formula & symmetry & system & method & result \\
\hline
wurtzite GaN & P63mc & Os on Ga's site, charge +3, spin 1, about C3v symmetry, nucleus: N with 1 Os at 1.88 Å and 3 Ga at 2.08 Å, 1.88 Å from the atom with the most spin & HSE06 & PAW-sphere p spin population of the atom 0.101 electrons \\
monoclinic HfO2 & P2_1/c & C incorporated on the O sublattice paired with In incorporated on the Hf sublattice, charge 0, spin 1/2, on the O site with 3 Hf at a mean 2.08 Å, about C1 symmetry, nucleus: O with 3 Hf at 2.13 to 2.18 Å and 1 In at 2.42 Å, 2.87 Å from the atom with the most spin & DD-PBE0 on HSE06 geometries & isotropic ¹⁷O hyperfine constant A_iso -5.29 MHz; electron–nuclear dipolar coupling constant T for ¹⁷O (A∥ = A_iso + 2T) -2.72 MHz; N↑ − N↓ in the atom's Voronoi cell 0.018 electrons \\